DFT results

harmonic transition-state theory on optB88-vdW//rev-vdW-DF2 gives the reaction MoCp2Cl2* → MoCp2Cl* + Cl* on Mo(110) precovered with 11.4 H per nm² (1.75 nm² cell) (remark: the same calculation in rev-vdW-DF2 missed its lab check on clean surfaces' barriers; any barrier to entering the layer is left out; may be too fast, as any rise to the separated fragments isn't counted) a log10 of the reaction probability per collision from the gas (300 °C, if the layer doesn't block it) of 0.0.
HSE06 on r²SCAN geometries predicts that an O atom (bonded to 1 In and 2 Ga; 2.81 Å from the defect) at interstitial H (charge +1; as a hydroxyl; nearest metals Ga at 2.4 Å, In at 2.5 Å, Zn at 2.6 Å, Zn at 2.7 Å and In at 3.2 Å) in amorphous mixed oxide of indium, gallium and zinc in the atomic proportions 2:1:3 (remark: such values missed their lab check; a learned potential made the glass; includes a lasting rearrangement of the glass) has a quadrupole coupling C_Q of ¹⁷O of 5.39 MHz.